Calculated properties

Task: estimate the PBEsol on rescaled r²SCAN geometries result for I at a vacancy trap on the Ru sublattice of RuSi [No. 221] (remark: not checked against measurements; the small cell strains the interstitial, raising its energy).
Answer: log10 of the vacancies per host atom needed to trap half of the I (100 °C) -71.2, log10 of the vacancies per host atom needed to trap half of the I (400 °C) -39.1 and log10 of the vacancies per host atom needed to trap half of the I (800 °C) -24.3

Q: What does PBEsol on rescaled r²SCAN geometries give for I at a vacancy trap on the Al sublattice of RhAl [No. 221] (remark: not checked against measurements; the small cell strains the interstitial, raising its energy)?
A: The log10 of the vacancies per host atom needed to trap half of the I (100 °C) is -103.1, the log10 of the vacancies per host atom needed to trap half of the I (400 °C) is -57.1 and the log10 of the vacancies per host atom needed to trap half of the I (800 °C) is -35.7.

Task: estimate the PBEsol on rescaled r²SCAN geometries result for I at a vacancy trap on the Os sublattice of OsAl [No. 221] (remark: not checked against measurements; the lowest interstitial has a host atom off its site, which may take a high barrier to reach; the small cell strains the interstitial, raising its energy).
Answer: log10 of the vacancies per host atom needed to trap half of the I (100 °C) -98.3, log10 of the vacancies per host atom needed to trap half of the I (400 °C) -54.4 and log10 of the vacancies per host atom needed to trap half of the I (800 °C) -34.1